First-principles data

Compound; Case; Method; Remark; Result
amorphous Si25Te40Se35; -; r2SCAN+rVV10; "a learned potential made the glass; this method failed its lab check; its conductivities tend to be low"; "k_AF (T = 100 K) 0.104 W/m·K; k_AF (T = 150 K) 0.110 W/m·K; k_AF (T = 200 K) 0.114 W/m·K; k_AF (T = 250 K) 0.116 W/m·K; k_AF (T = 400 K) 0.119 W/m·K; k_AF (T = 500 K) 0.119 W/m·K"
non-crystalline As15Ge6S79; -; r2SCAN+rVV10; "a learned potential made the glass; its conductivities tend to be high"; "Cahill minimum lattice thermal conductivity at room temperature 0.32 W/m·K; high-T Cahill-Watson-Pohl minimum thermal conductivity 0.32 W/m·K; v_L 2.53 km/s; transverse speed of sound 1.37 km/s"
non-crystalline 50In2O3–22.4Ga2O3–19ZnO–8.6ZrO2 (mol%); -; r2SCAN with HSE06's shift; a learned potential made the glass; optical constant n at 633 nm 2.062
amorphous Hf2Si2O5N2; As on Si's site; HSE06; "this method failed its lab check in oxides; a learned potential made the glass"; "standard deviation of the (+1/0) charge transition level above the VBM across sites 0.58 eV; standard deviation of the (0/-1) charge transition level above the VBM across sites 0.32 eV; standard deviation of the (+1/-1) charge transition level above the VBM across sites 0.43 eV"
non-crystalline Al40O60; interstitial Zn atom, mean across sites; HSE06; "this method failed its lab check; a learned potential made the glass"; defect U_eff, charge state +1 -0.45 eV
non-crystalline Zr0.9Al0.1O1.3N0.433; -; r2SCAN+rVV10; a learned potential made the glass; "dielectric constant (electronic part) 5.48; static dielectric constant ε_0 25.9"
non-crystalline Ge27Te31S22Se20; -; r2SCAN with HSE06's shift; a learned potential made the glass; optical constant n at 1550 nm 2.862
amorphous W76Zn24; -; r2SCAN; a learned potential made the glass; "mass density (ρ) 16.339 g cm⁻³; mean coordination number ⟨r⟩ 12.56; bond length averaged over all bonds 2.823 Å; formation energy per atom 0.402 eV atom⁻¹"